DFT results

crystal; symmetry; case; theory; result
L12 Pt₃Sc; -; -; r2SCAN; density of states N(E) averaged over approximately EF ± 0.4 eV 0.590 states/eV per atom
Cu₂Ca₃O₄Cl₂; I4/mmm, tetragonal; uniaxially strained by +1.2% along [001]; PBE; "density of states N(E) averaged over approximately EF ± 0.4 eV 0.147 states/eV per atom; E(ε) − E(0) -0.017 meV/atom; uniaxial stress (+ tensile, − compressive) 0.207 GPa"